Simulation summary

Crystal	Method	Remark	Rate per path of hopping in the easiest direction (25 °C) [s⁻¹]	Rate per path of hopping in the easiest direction (100 °C) [s⁻¹]	Rate per path of hopping in the easiest direction (250 °C) [s⁻¹]	Rate per path of hopping in the easiest direction (400 °C) [s⁻¹]
lone Ir ad-atom on Zn(0001)	transition-state theory on r2SCAN+rVV10	this method missed its lab check on barriers; the adatom is metastable, as it's lower once it enters or rearranges the surface; the adatom is partly embedded, or the surface buckles under it; the prefactor is assumed, and may be tenfold off	0.41	230	330000	2e+07